## Sb4S3SeTe2 (space group No. 160)
r2SCAN+D3(BJ) results
remark: doubtful: the gap is so narrow that the bands may be inverted
directionally averaged hole effective mass (harmonic mean): 0.287 m₀

## SrYAgSeTe2 (space group No. 63)
SevenNet-0 (machine-learned potential) results
bulk modulus: 41 GPa

## Ge2As2S2Te3 (space group No. 160)
r2SCAN+rVV10 results
volume: 25.0 Å³/atom

## Ti2TaSb (space group No. 123)
GGA-PBEsol results
volume: 17.5 Å³/atom

## MgAl2S4 (space group No. 166)
PET-MAD-S 1.6+D3(BJ) (machine-learned potential) results
average κL at 300 K: 18.37 W m-1 K-1
lattice thermal conductivity perpendicular to the c axis at 300 K: 26.34 W m-1 K-1
κL along the c axis at 300 K: 2.423 W m-1 K-1
mean phonon thermal conductivity κph at 300 K, excluding phonon-isotope scattering: 18.62 W m-1 K-1

## beta-SiC, (110) in-plane biaxial strain of +0.5%
PET-MAD-S 1.6 (machine-learned potential) results
strain energy: 0.930 meV atom⁻¹
direction-averaged in-plane stress σip (positive for tension): 2.710 GPa

## W2NiAl3 (space group R-3m)
HSE06 hybrid DFT results
volume: 13.6 Å³/atom

## ordered Si0.5Ge0.1Sn0.4 (space group No. 119), at 8 gigapascals
r2SCAN meta-GGA results
lowest Γ-point phonon frequency excluding acoustic modes (imaginary reported as negative): 52.28 1/cm